Computed values

We ran PBEsol on Ca<sub>4</sub>NiS<sub>6</sub> (space group R-3c, No. 167) and found that its volume is 20.2 Å³ per atom.

When ZnTiH<sub>6</sub> (space group R-3m, No. 166) is calculated with r2SCAN, the volume is 6.4 Å³ per atom.

We ran r2SCAN+rVV10 on CuNb<sub>2</sub>Se<sub>6</sub> (space group C2/m, No. 12) and found that its volume is 22.1 Å³ per atom.

When Cd<sub>3</sub>SbCl<sub>3</sub> (space group Pm-3m, No. 221) is calculated with LDA, the volume is 24.2 Å³ per atom.

When Ti<sub>5</sub>PbSi<sub>2</sub> (space group I4/mcm, No. 140) is calculated with SevenNet-0 (machine-learned potential), the volume is 17.2 Å³ per atom.

When Nb11Ru (space group Immm) is calculated with GFN1-xTB (tight binding), the volume is 18.4 Å³ per atom.

When Cr<sub>5</sub>Te<sub>6</sub>Se<sub>2</sub> (space group C2/m, No. 12) is calculated with MACE-MPA-0 (machine-learned potential), the volume is 25.1 Å³ per atom.

We ran PBEsol on Sr2ZnPBi (space group Cmc21) (at 8 GPa) and found that its volume is 24.3 Å³ per atom.